Calculated properties

| crystal | symmetry | case | theory | remark | result | measured |
|---|---|---|---|---|---|---|
| BGO (Bi$_4$Ge$_3$O$_{12}$) | - | - | HSEsol | - | theoretical widest gap near the Fermi level 4.877 eV; theoretical gap between filled and empty levels 4.877 eV | band gap = 4.1 eV (eulytite, 298 K, approximate) |
| β-Ba$_2$O$_4$Ti | - | Sb-for-Ti substitution, 1 out of 4 | r²SCAN | - | net spin moment of the cell 1 μB; largest spin moment on one atom 0.185 μB | - |
| BiTaTi$_2$ | - | (110)-oriented film, approx. thickness 12 Å, As instead of the outermost Bi | r²SCAN | - | work function 4.14 eV | - |
| (11$\bar{2}$0)-oriented rhombohedral As$_2$CrLa surface | R$\bar{3}$m | t$_{film}$ = 6.0 Å | GAM | - | theoretical band gap 0.00 eV | - |
| (010)-oriented orthorhombic BaF$_4$Mn surface | Cmc2$_1$ | t$_{film}$ = 22.6 Å | GGA-PBEsol | not the ground state | net moment 0.83 μB per atom | - |
| 3R beta-CCuNS | - | Pt-for-Cu substitution, 1 out of 8 | HSE | doubtful: the run may have ended in a false, metastable or unconverged electronic or spin state | substitution energy 2.34 eV | - |
| cubic NbRhTaTi | F$\bar{4}$3m | - | GGA-PBEsol | - | bulk modulus 205 GPa | - |
| Ta3Nb4Mn | P4/mmm | (110) surface, 9.1 Å film | HISS | doubtful: it includes the strain energy of another functional's geometry | surface energy 2.67 J/m² | - |
| tetragonal AuMoTi$_2$ | P4/mmm | - | r2SCAN+SOC | - | theoretical band gap 0.00 eV | - |
| hexagonal CoPt$_5$ | P$\bar{6}$2m | Al-for-Pt substitution (next to 2 Co and 10 Pt), 1 out of 30 | optPBE-vdW | - | density of states within about 0.4 eV of the Fermi level 1.374 states/eV per atom; spin polarisation near the Fermi level -32.46 %; largest spin moment on one atom 2.054 μB | - |
| orthorhombic Au$_4$Ba$_2$Ga$_3$Zn | C222 | Si-for-Ga substitution (4-fold site), 1 out of 9 | optPBE-vdW | - | density of states within about 0.4 eV of the Fermi level 0.497 states/eV per atom | - |
| (10$\bar{1}$0)-oriented hexagonal CoS$_2$Ti$_6$ surface | P$\bar{6}$2m | t$_{film}$ = 5.8 Å | GGA-PBEsol | - | density of states within about 0.2 eV of the Fermi level 1.284 states/eV per atom | - |
| orthorhombic HfS$_6$Sn$_2$Zr | Pmc2$_1$ | - | GGA-PBEsol | - | volume 22.9 Å³ per atom | - |
| FeSi$_2$ | - | (110)-oriented film, approx. thickness 8 Å, Co instead of the outermost Fe | r²SCAN | - | work function 4.89 eV | - |
| orthorhombic Al$_9$Ru$_2$Y$_3$ | Immm | Ge-for-Al substitution (8-fold site), 1 out of 18 | r²SCAN | - | density of states within about 0.4 eV of the Fermi level 0.376 states/eV per atom | - |
| monoclinic Cd$_2$MgS$_3$ | Cm | neutral vacant Cd site (site 4 of 4), 36-site supercell | AM05 | doubtful: the moment doesn't fit the electron count, so bands are partly filled on this k-mesh | net spin moment of the cell 1.557 μB; largest spin moment on one atom 0.179 μB | - |
| NiAs-type MgSe | P63/mmc | - | HSE | - | theoretical widest gap near the Fermi level 3.354 eV; theoretical gap between filled and empty levels 3.354 eV | MgSe (zinc blende, F-43m): band gap = 4.05 eV (300 K) |
| tetragonal MgTe$_4$Y$_2$ | I4$_1$/amd | P-for-Te substitution, 1 out of 16 | GGA-PBEsol | - | substitution energy 1.50 eV | - |
| orthorhombic Ca$_6$PtRh | Amm2 | neutral vacant Ca site (site 1 of 4), 24-site supercell | HSE | - | density of states within about 0.4 eV of the Fermi level 0.496 states/eV per atom | - |
| trigonal C$_2$TaTi | P$\bar{3}$m1 | - | r²SCAN | - | density of states within about 0.4 eV of the Fermi level 0.250 states/eV per atom | - |
| monoclinic MoS$_2$Te$_2$W | Pm | two-dimensional crystal, 3-layer slab | r2SCAN+rVV10 | - | cleavage energy 0.24 J/m² | - |
| rhombohedral Pd$_4$Zr$_3$ | R$\bar{3}$ | - | r2SCAN+SOC | - | density of states within about 0.4 eV of the Fermi level 0.706 states/eV per atom | - |
| (100)-oriented monoclinic Ag$_3$BaSb$_2$ surface | C2/m | t$_{film}$ = 7.9 Å | HSE | - | density of states within about 0.2 eV of the Fermi level 0.160 states/eV per atom | - |
| Mg4CdTe5 | R3m | (11-20) surface, 4.6 Å film | GGA-PBEsol | - | electron affinity 3.18 eV | - |